First-principles data

[hybrid DFT (HSE06)] Mn₃Re₃Cd₂Ge₄ [Cmmm] (remark: doubtful: the cell and its end members may not have kept one structure): energy of mixing ΔE_mix (reference states: Mn₃CdGe₂ and Re₃CdGe₂, both in space group P6/mmm) = -56.76 meV per atom
[MACE-MPA-0 (machine-learned potential)] MnRe₅Cd₂Ge₄ [Cmmm] (remark: not the ground state; doubtful: the cell and its end members may not have kept one structure): energy of mixing ΔE_mix (reference states: Mn₃CdGe₂ and Re₃CdGe₂, both in space group P6/mmm) = -13.47 meV per atom